First-principles data

r2SCAN+rVV10 gives a free-standing (011) film of 8 cation layers cut from monoclinic (P21/c) Hf0.5Zr0.5O2 (Hf and Zr in alternate planes, with 1 × (O added as a peroxide) on each face per 38 Å² cell) (remark: not checked against measurements) an interlayer spacing between cation layers 7 and 8 (numbered from the surface with the higher vacuum level) of 1.367 angstrom.